First-principles data

We ran transition-state theory on r2SCAN+rVV10 on the reaction O-[C3H9Si]* + MoCl5 → O-MoCl4* + [C3H9Si]Cl at a full inhibitor layer of (dimethylamino)trimethylsilane (bound by SiMe3(NMe2) + H* → SiC3H9* + C2H7N; 2.0 per nm²) on β-Si3N4(0001) with 6.0 OH and 6.0 NH per nm² (1.50 nm² cell, gas at 10 Pa) (remark: not checked against measurements; from a constrained structure, not a true saddle; the slab has a lower form; with estimated vibrations) and found that its log10 of the prefactor of the reaction from the adsorbed state in s⁻¹ at 400 °C is 12.2 and its log10[k(400 °C)/s⁻¹] for the adsorbed precursor state reacting is -3.4. We ran optB88-vdW//rev-vdW-DF2 on OH_ads → H_ads + O_ads on the (110) surface of tungsten (remark: the same calculation in rev-vdW-DF2 missed its lab check) and found that its activation energy from the adsorbed reactant is 0.59 eV. When an O atom (bonded to 3 In and 1 Ga at 1.86 to 2.31 Å) in amorphous In-Ga mixed oxide with a molar In-to-Ga ratio of 1:1 (undefected host, quenched structure no. 3) is calculated with LAK on r2SCAN geometries (remark: such values missed their lab check; a learned potential made the glass), the ¹⁷O QCC (C_Q) is -1.79 MHz. We ran TASK on missing N atom near the interface of a Si2N2O film on Si(001) (site in the amorphous Si2N2O film, 0.7 Å off interface 2, CN = 3 (Si)) (remark: one site in one model; the defect moves or rebonds away from this site; the same calculation in HSE06 missed its lab check) and found that its thermodynamic transition level ε(+1/-1) relative to the Si valence band maximum is 0.97 eV. We ran RPA@r2SCAN on r2SCAN+rVV10 geometries on Pbcn HfO2 (in-plane cell vectors of the polar phase's (001) plane scaled by -1% biaxial strain, own orientation of lowest energy) (remark: not checked against measurements) and found that its energy difference from the polar Pca2_1 film, E − E_film(Pca2_1) is 56.6 meV per formula unit. We ran B2GP-PLYP-D3(BJ)//ωB97X-D3(BJ) on TiF4(NH3) → TiF4 + NH3 (gas phase) (remark: not checked against measurements) and found that its bond dissociation energy (BDE) at 0 K is 0.77 eV. We ran GGA-PBEsol on the band of the bend of OH bonded to Si (mixed with the Si-O stretch of OH bonded to Si; motion of the slab's own bonds; the lower in wavenumber of 2 such; one mode per cell) at the reacting site before the step O-SiHCl2* + H2O → O-SiHCl(OH)* + HCl (earlier: SiHCl3 binds at O-H and loses Cl as HCl) on amorphous SiO2 with 4.1 OH per nm² (1.5 nm² cell) (remark: not checked against measurements; one small patch, and a learned potential made the glass) and found that its IR intensity per cell from the dynamic dipole normal to the surface is 2.1 km/mol. When WSi2 (#139) (C11b lattice, shear plane (110), shear direction [1-11], 4 GPa isotropic pressure maintained, all other σij relaxed, σ and ε taken from the pressurized state) is calculated with r2SCAN meta-GGA, the relative volume change at 1.4% shear strain is 0.0 %, the relative volume change at 3.5% shear strain is 0.1 %, the relative volume change at 7% shear strain is 0.3 %, the relative volume change at 10.5% shear strain is 0.7 %, the relative volume change at 14% shear strain is 1.2 % and the relative volume change at 17.5% shear strain is 1.8 %. When a vacancy of O at the 180° domain wall on (100) in polar orthorhombic (Pca21) Hf0.5Zr0.5O2 (with the tetragonal pattern kept and the polar layers in register, cations ordered in planes that alternate along c, charge 0, defect at (0.25, 0.75, 0.25) of the non-polar parent's cell, 3-fold O site, one defect per 51 Å² of wall) is calculated with PBEsol on r2SCAN+rVV10 geometries (remark: not checked against measurements; the wall slides freely from some places; the fixed cell favours places midway through a step), the defect–domain-wall binding energy (positive = attractive) is 0.082 eV. When the initial uptake of MoF6 with no inhibitor on bare Mo(110) versus amorphous Si3N4 with 4.3 F and 4.3 NH per nm² (precursor at 10 Pa) is calculated with transition-state theory on rev-vdW-DF2//r2SCAN+rVV10 (no better than guessing on published processes) (remark: this method missed its lab check on sticking probabilities; first steps on ideal surfaces, not a film's selectivity; one patch of a glass that a learned potential made; the limits are for a further step that takes 1 s or no time; the slab has a lower form; this approach missed its lab check on selectivity; uptake on Mo(110) may be too high), the lower limit of log10 of the uptake rate on Mo(110) over that on fluorinated Si3N4 (250 °C) is 0.0, the lower limit of log10 of the uptake rate on Mo(110) over that on fluorinated Si3N4 (400 °C) is 0.0, the lower limit of log10 of the uptake rate on Mo(110) over that on fluorinated Si3N4 (550 °C) is 0.0, the upper limit of log10 of the uptake rate on Mo(110) over that on fluorinated Si3N4 (250 °C) is 8.5, the upper limit of log10 of the uptake rate on Mo(110) over that on fluorinated Si3N4 (400 °C) is 8.8 and the upper limit of log10 of the uptake rate on Mo(110) over that on fluorinated Si3N4 (550 °C) is 7.9. We ran ωB97X-D3(BJ) on gaseous TaCl5(NH3)⁺ (doublet, cation of: amminepentachlorotantalum) and found that its Hirshfeld atomic charge of Ta is 0.60 e, its minimum Hirshfeld charge on a single Cl atom is -0.02 e, its most positive Cl net atomic charge by Hirshfeld partitioning is 0.06 e, its Hirshfeld charge of the ammine ligand is 0.32 e, its Hirshfeld atomic spin population of tantalum is 0.01 and its lowest Hirshfeld spin population on a single Cl atom is 0.00. When dissociative ionization of gaseous WCl5(AsH3) to WCl5⁺ + AsH3 + 2e⁻ by electron impact is calculated with B2GP-PLYP-D3(BJ)//ωB97X-D3(BJ) (remark: not checked against measurements), the minimum energy thermochemically required for the reaction at 0 K is 9.11 eV.